Computed values

gaseous AlH2(NH2), name: amidodihydridoaluminium / ωB97M-V//ωB97X-D3(BJ) / N 2p contribution to the orbital from which the electron is removed in vertical ionisation 91 % / Al 3p contribution to the orbital from which the electron is removed in vertical ionisation 8 % / root-mean-square orbital radius r_rms of the electron removed by vertical ionization 1.1 Å
splitting of CH₃CO* into co-products CH₃* and CO* on the (101̄1) face of ruthenium / rev-vdW-DF2 (remark: not checked against measurements) / surface reaction energy ΔE, each adsorbate in its own cell -0.52 eV
t-Hf₀.₅Zr₀.₅O₂:Al (P42/nmc) with 6.25% Al on the cation sublattice and 1.56% charge-compensating V_O on the O sublattice, on a (111) polar-phase template at -3% epitaxial strain, in its own energetically favored orientation, one Hf₁₅Zr₁₅Al₂O₆₃ quasirandom configuration / r²SCAN+rVV10 (remark: this method missed its lab check; the tetragonal cell is distorted, and is tetragonal only on average) / energy relative to the antipolar Pbca film -46.2 meV per formula unit
the reaction CH2C* → CH2* + C* on N-terminated ε-TaN(10-11) / RPBE//rev-vdW-DF2 / energy barrier for the surface reaction from the adsorbed initial state 2.09 eV
amorphous oxide with a metal composition of In:Ga:Zn = 10:1:1, O atom (bonded to 3 In; 3.14 Å from the defect) at an O vacancy (charge +2; the missing O was bonded to 3 In; nearest metals In at 1.7 Å, In at 2.3 Å, In at 2.4 Å, In at 3.1 Å and In at 3.3 Å) / HSE06 on r²SCAN geometries (remark: such values missed their lab check; a learned potential made the glass; includes a lasting rearrangement of the glass) / electric quadrupole coupling constant C_Q of the O-17 nucleus 4.17 MHz
gas-phase reaction CF2Cl2 → CFCl2 + F / PBE0-D3(BJ) / bond dissociation enthalpy at 298 K 460.7 kJ mol⁻¹ / molar reaction entropy Δ_rS_m at 298 K and 1 bar 156 J/(mol K)
reaction Al(CH₃)₃* + ScCl₃* → Al(CH₃)₃Cl* + ScCl₂* on the Al/Sc-terminated Al₃Sc(111) surface / harmonic transition-state theory on r²SCAN+rVV10//rev-vdW-DF2 (remark: the same calculation in rev-vdW-DF2 missed its lab check on barriers; an adsorbate has partly split; a lower minimum than the products' lies just after the saddle; only an estimate, as no saddle converged) / log10 of the reverse rate coefficient in s⁻¹ per surface site at 300 °C, for unit coverages of the reacting species 11.4
W₅Si₃ in I4/mcm, jump of one host Si atom into a neighboring Si vacancy, 3.33 Å jump between equivalent Si(8h) sites, fractional displacement (-0.16, -0.16, -0.5) / RPBE + a wind-force scattering model (remark: the same calculation in r2SCAN missed its lab check; its sign is often wrong in transition metals) / wind effective charge–resistivity product K for current along the hop direction (negative if the atom is pushed with the electrons) 38 micro-ohm cm
Si, (Cuᵢ + Zn_Si) complex, charge 0, spin 1/2, about Cs symmetry, nucleus: Si with 4 Si at 2.36 to 2.37 Å, 2.36 Å from the atom with the most spin, mean of 2 alike / DFT-HSE06 (remark: the isotropic part lacks core polarization) / ²⁹Si principal hyperfine coupling constant (smallest in magnitude) -1.69 MHz / middle principal silicon-29 HFC value by magnitude -2.67 MHz / largest-magnitude principal value of the ²⁹Si hyperfine tensor -14.8 MHz
aqueous [FeF₆]³⁻ ion, geometry: octahedral, multiplicity: 6 / B3LYP-D4/C-PCM with no outer waters / highest harmonic frequency 451 cm⁻¹
an isolated pair of neutral Cl and Re atoms, lowest electronic state found, the interaction energy over the bare nuclei's repulsion / scalar-relativistic r²SCAN (remark: not checked against measurements; lacks spin-orbit coupling, which matters here) / screening function φ(1.6 Å) 0.000468 / screening function φ(1.8 Å) -7.46e-05 / screening function φ(2 Å) -0.000321
polar orthorhombic (Pca21) Hf₀.₅Zr₀.₅O₂ with Ga on 12.5% of the cation sites and compensating vacancies on 3.12% of the O sites, stress-free, Hf₁₄Zr₁₄Ga₄O₆₂ SQS supercell, one configuration / r²SCAN+rVV10 / effective coordination number of Ga 5.1 / mean bond length around Ga 1.960 Å / effective coordination number of Hf 6.4 / mean bond length around Hf 2.116 Å / effective coordination number of Zr 6.4 / mean bond length around Zr 2.129 Å
gaseous RuF4, name: ruthenium tetrafluoride / binary-encounter-Bethe (BEB) theory on Hartree-Fock orbitals with an ωB97M-V threshold (remark: not checked against measurements; Hartree-Fock's electronic state may differ from DFT's) / σ_ion (total, electron impact, 200 eV) 7.14 Å² / σ_ion (total, electron impact, 500 eV) 4.84 Å² / σ_ion (total, electron impact, 1000 eV) 3.11 Å²
zincblende Si₀.₅Ge₀.₅ in F4̄3m, Hg_Si center, atomically ordered alloy, net magnetization 1 μB/cell (q = -1), 0 μB/cell (q = -2) / DFT-HSE06 (remark: such energies were too low in their lab check) / vertical optical emission energy, conduction band to defect, charge -1 before capture 0.33 eV / vertical optical transition energy for electron ionization at q = -2 0.57 eV / E_em for hole capture at q = -2 (vertical, if radiative) 0.52 eV / vertical valence-band-to-defect transition energy, initial charge -1 0.76 eV
clean Rh(111), C atom (bonded to N and 2 C, and to Rh of the surface; one of 2 alike) of intact adsorbed benzotriazole, areal coverage of 1.01 per square nanometer / r²SCAN+rVV10 / carbon–nitrogen bond length 1.38 Å / smallest bonded C–C distance 1.43 Å / largest bonded C–C distance 1.46 Å / C(adsorbate)-Rh(surface) bond distance 2.18 Å / height h above the top non-H atom of the adsorbate-free slab 2.0 Å
dissociative electron capture by gaseous SnBrI₃ to give SnBrI₂⁻ and atomic iodine / B2GP-PLYP-D3(BJ)//ωB97X-D3(BJ) (remark: not checked against measurements) / thermochemical threshold E_th(0 K) -1.61 eV
hydroxylated α-Al₂O₃(0001) with 15.3 bridging OH/nm², reaction O-H* + HfBr4 → O-HfBr3* + HBr (first ligand exchange), 1.37 nm² supercell / transition-state theory on ωB97M-V//r²SCAN+rVV10 (remark: r2SCAN+rVV10 missed its lab check on barriers; a lower path may exist) / base-10 logarithm of the rate constant (s⁻¹) at 100 °C, with the adsorbed state as the initial state -7.7 / base-10 logarithm of the rate constant (s⁻¹) at 200 °C, with the adsorbed state as the initial state -3.2 / base-10 logarithm of the rate constant (s⁻¹) at 300 °C, with the adsorbed state as the initial state -0.3 / base-10 logarithm of the rate constant (s⁻¹) at 400 °C, with the adsorbed state as the initial state 1.8
hydroxyl-terminated monoclinic-phase ZrO₂(001) carrying 7.5 bridging OH groups per nm², etch step *Zr + *OH + HF(g) → *Zr-F + H2O(g) (HF turning OH into H2O), 1.07 nm² supercell / r²SCAN+rVV10 / new Zr–F bond length in the product 2.20 Å
gas-phase reaction ReI3 → ReI2 + I / PBE0-D3(BJ) / length of the Re-I bond to the dissociating ligand before dissociation 2.571 Å / cumulative Wiberg-Mayer bond order of the leaving ligand to the remaining fragment 1.01 / k_rel (relaxed force constant) of the bond undergoing dissociation 164 N/m / QTAIM charge of the leaving ligand in the reactant -0.29 e / electronic bond dissociation energy without fragment relaxation 263 kJ mol⁻¹
adsorbed MoOCl on β-phase Mo₂N(001) with a mixed Mo–N termination / RPBE//rev-vdW-DF2 (remark: the same calculation in rev-vdW-DF2 missed its lab check on binding energies) / harmonic Gibbs free energy of adsorption at 10 Pa and 200 °C -2.93 eV / harmonic Gibbs free energy of adsorption at 10 Pa and 300 °C -2.63 eV / harmonic Gibbs free energy of adsorption at 10 Pa and 400 °C -2.33 eV
CaF2 in Fm-3m, Al on Ca's site / r²SCAN with HSE06 band edges (remark: the host's gap may be too narrow; this method missed its lab check) / ε(+/−) − E_v 7.96 eV / E_c − ε(+/−) 1.49 eV
gaseous CrBr2 / PBE0-D3(BJ) / d(Cr-Br), centre to ligand 2.313 Å / IAO atomic charge at the Cr center 1.03 e / central-atom Cr charge from Bader charge analysis 1.19 e
amorphous InGaZnO4, Zn atom (bonded to 4 O; 3.53 Å from the defect) at interstitial H (charge -1; as H on metal; nearest metals Zn at 1.6 Å, Ga at 1.7 Å, Zn at 3.0 Å, Zn at 3.2 Å and Ga at 3.3 Å) / DFT-r2SCAN (remark: not checked against measurements; a learned potential made the glass; usually not the lowest form at this charge; without the cell's charged background, about 0.2 eV higher per unit of positive charge; with the core hole its sign may differ) / Zn 1s binding energy shift in the initial-state approximation, relative to the Zn mean in the pristine film 0.32 eV / initial-state contribution to the Zn 1s binding energy shift, referenced to the same atom with no defect present 0.14 eV
Ge, Asᵢ migration, path: the lowest for long-range travel, charge +1 / DFT-PBEsol (remark: a rival form or path lies close; the same calculation in r2SCAN missed its lab check) / volume of migration, defined as +∂E_m/∂p -2.6 Å3 / minimum ∂E_m/∂ε_biax over orientations, (001) plane, tensile strain positive -44 meV/% / strain derivative of the migration barrier for biaxial strain in the (001) plane (tensile positive), maximum over orientations 81 meV/% / smallest signed change in migration barrier per unit tensile strain over all orientations, uniaxial stress along [110] -71 meV/% / highest change in migration barrier per unit tensile strain over all orientations, uniaxial stress along [110] 61 meV/%